First-principles data

ordered Ta1.5Nb0.5W [P4/mmm, no. 123]
functional: HSE06 hybrid DFT
remark: without LO-TO splitting
highest zone-center phonon: 207 cm-1

Sn2O3 [C2/m, no. 12], -1% equibiaxial strain in (001)
functional: r²SCAN+D3(BJ)
remark: without LO-TO splitting
highest zone-center phonon: 690 cm-1

InY5N6 [P2/m, no. 10], +0.8% equibiaxial strain in (010)
functional: PET-OMat-S (machine-learned potential)
remark: without LO-TO splitting
highest zone-center phonon: 544 cm-1

PbV2 [I4/mmm, no. 139], lattice fixed to that of Ta2Pb
functional: GGA-PBEsol
remark: without LO-TO splitting
highest zone-center phonon: 186 cm-1

ZrPbP2O8 [P-3m1, no. 164]
functional: DFT-LDA
remark: without LO-TO splitting
highest zone-center phonon: 1191 cm-1

AuPt [R-3m, no. 166]
functional: MACE-MPA-0 (machine-learned potential)
remark: without LO-TO splitting
highest zone-center phonon: 151 cm-1

PdLaGe2Si [I4mm, no. 107], -2% equibiaxial strain in (100)
functional: HSE06 hybrid DFT
remark: without LO-TO splitting
highest zone-center phonon: 357 cm-1

MoCrTa4Ti4 [P-1, no. 2], -2.4% equibiaxial strain in (001)
functional: r2SCAN meta-GGA
remark: without LO-TO splitting
highest zone-center phonon: 259 cm-1